Simulation summary

M-type GdTaO4 [C2/c]; DFT (r2SCAN); elastic constant C46 -5.3 GPa
CaLaCu4 [Immm, orthorhombic]; DFT (r2SCAN); elastic constant C11 104 GPa; elastic constant C12 73.3 GPa; elastic constant C13 47.7 GPa; elastic constant C22 106 GPa; elastic constant C23 44.7 GPa; elastic constant C33 72.1 GPa
Y4NiCu3 [Pm, monoclinic]; DFT (r2SCAN); elastic constant C11 106 GPa; elastic constant C12 61.6 GPa; elastic constant C13 56.1 GPa; elastic constant C22 118 GPa; elastic constant C23 58.0 GPa; elastic constant C33 102 GPa
body-centered cubic elemental rubidium; DFT (r2SCAN); elastic constant C11 3.1 GPa; elastic constant C12 2.4 GPa; elastic constant C44 1.8 GPa; vs observed: C11 = 2.96 GPa (cubic, single crystal, 170 K), C12 = 2.5 GPa (cubic, single crystal, 170 K), C44 = 1.71 GPa (cubic, single crystal, 170 K)